* In2Ba3O6 (space group #139): HSE06 with spin-orbit coupling where it matters, over all directions electron band mass 0.39 m_0
* weberite-type AlZnAg2F7: r2SCAN+rVV10 electron band mass 0.54 m_0